crystal  symmetry  method  in-plane hole effective mass [m_0]  valence-band density-of-states effective mass [m_0]  300 K effective density of valence-band states NV [cm^-3]  ΔE to next VB (same spin) [eV]  energy separation between the spin-up and spin-down valence-band maxima [eV]
KTc2O2F9  P2/c, #13  r2SCAN+rVV10  10  12  1e+21  0.00  2.37